Formula & Functional & Breaking Br-H bond distance at the TS [angstrom] & H–O distance in the transition state, forming bond [angstrom] & Magnitude of the imaginary vibrational wavenumber at the saddle point, slab kept rigid [1/cm] & net charge on the adsorbate at the saddle point (Bader partitioning) [e] & Zero-point energy contribution to the forward activation barrier [eV] \\
\hline
surface step HBr* + O* → OH* + Br* on tetragonal MoSi$_{2}$(110) (mixed Mo/Si termination) & rev-vdW-DF2 & 1.51 & 1.79 & 188 & -1.39 & -0.01 \\